Simulation summary

Within MACE-MPA-0 (machine-learned potential), CeNO4 [Cmcm] is found to have a formation enthalpy of -1.82 eV/atom. Within PET-MAD-S 1.6+D3(BJ) (machine-learned potential), tetragonal cadmium zinc telluride (CdZnTe2) [P-4m2] is found to have a formation enthalpy of -0.55 eV/atom. trigonal GaBNP [P3m1] was studied in PBE, where its formation enthalpy equals -0.39 eV/atom. Within PBEsol, tetragonal lithium bismuth titanium oxide (LiBiTi2O6) [P4/mmm] (remark: doubtful: it includes the strain energy of another functional's geometry) is found to have a formation enthalpy of -2.54 eV/atom. NbMoS2Se2 [P-6m2] was studied in LDA (remark: doubtful: it includes the strain energy of another functional's geometry), where its formation enthalpy equals -0.92 eV/atom. Within MS2, tetragonal barium zirconium hafnium oxide (Ba2ZrHfO6) [P4/mmm] (remark: doubtful: it includes the strain energy of another functional's geometry) is found to have a formation enthalpy of -3.55 eV/atom. Ag3Cu2Cl5 [C2/m] was studied in PBEsol, where its formation enthalpy equals -0.40 eV/atom. Within MACE-MPA-0+D3(BJ) (machine-learned potential), W2Mo2S7Se [Pm] is found to have a formation enthalpy of -0.93 eV/atom.